Mg3In2Ga2 (space group P-1) by DFT-r2SCAN → single-crystal elastic constant C44 14.9 GPa, single-crystal elastic constant C55 14.9 GPa, single-crystal elastic constant C66 16.8 GPa, single-crystal elastic constant C14 3.7 GPa, single-crystal elastic constant C15 -7.7 GPa, single-crystal elastic constant C16 -0.6 GPa
Co1 In1 O6 Te1 (space group P312) by r2SCAN+U → single-crystal elastic constant C11 357 GPa, single-crystal elastic constant C12 140 GPa, single-crystal elastic constant C13 119 GPa, single-crystal elastic constant C33 235 GPa, single-crystal elastic constant C44 85.8 GPa, single-crystal elastic constant C15 2.5 GPa